Simulation summary

## trirutile NiTa2O6(100) surface, terminated by 3 O, with NiTa2 beneath
r2SCAN+U results
energy of occupied surface states above the valence band maximum: 0.46 eV
mean in-plane tensile surface stress: 0.0 N/m